Co4Pd3 [Immm] by DFT-PBEsol => atomic volume 12.4 Å^3/atom